Calculated properties

Formula & Symmetry & Case & Theory & Remark & Result \\
\hline
tetragonal NbAs & I4$_1$md, No. 109 & suspended (100)-oriented film, 0.69 nm in thickness,, 4-atomic-layer slab, ordered Cl adsorption on the top side at a coverage of 2.4 × 10¹⁴ atoms/cm², conduction along [010] at 300 K & PBEsol + non-self-consistent spin-orbit coupling on rescaled r²SCAN geometries & not checked against measurements; a slightly lower magnetic state may exist & ballistic conductance per unit width for a Fermi level shift of -0.2 eV 3.27 G₀/nm; ballistic conductance per unit width for a Fermi level shift of -0.1 eV 3.04 G₀/nm; ballistic conductance per unit width for a Fermi level shift of +0.1 eV 3.43 G₀/nm; ballistic conductance per unit width for a Fermi level shift of +0.2 eV 2.69 G₀/nm \\
cubic Al$_2$Pt & Fm$\bar{3}$m, No. 225 & suspended (110)-oriented film, 2.92 nm in thickness,, 14-layer slab at 300 K, current in the [1$\bar{1}$0] direction & PBEsol on rescaled r²SCAN geometries & not checked against measurements & ballistic conductance per unit width 26.2 G₀/nm; G$_{ballistic}$/A 0.696 ×10¹⁵ S/m²; ballistic conductance per unit area normalised by its bulk value 0.782; fraction of bulk conductivity at the same constant scattering time 0.637 \\
NbP & I41md & free-standing 0.66 nm thick (112) film, 6 atomic layers, unlike faces with the top one Nb-terminated, with 3.4 N atoms/nm² adsorbed in an ordered layer on the top face, 300 K, current along [1-10] & PBEsol + non-self-consistent spin-orbit coupling on rescaled r²SCAN geometries & not checked against measurements; functionals differ widely on its moments; very sensitive to the Fermi level & ballistic conductance per unit width 2.10 G₀/nm; G$_{ballistic}$/A 0.249 ×10¹⁵ S/m²; ballistic conductance per unit area normalised by its bulk value 3.86; fraction of bulk conductivity at the same constant scattering time 1.44; ballistic conductance normalized to the clean-film value in the same crystallographic direction 0.458 \\
hexagonal Ti & P6$_3$/mmc, No. 194 & suspended (10$\bar{1}$1)-oriented film, 0.67 nm in thickness,, 6 atomic layers thick, both Ti surface layers 0.37 Å above the subsurface layer as cut, current in the [1$\bar{2}$10] direction at 300 K & PBEsol on rescaled r²SCAN geometries & not checked against measurements; functionals differ widely on its moments & ballistic conductance per unit width 4.69 G₀/nm; G$_{ballistic}$/A 0.549 ×10¹⁵ S/m²; ballistic conductance per unit area normalised by its bulk value 0.842; fraction of bulk conductivity at the same constant scattering time 0.364; relative contribution of the higher-conductance spin channel to the ballistic conductance 50 % \\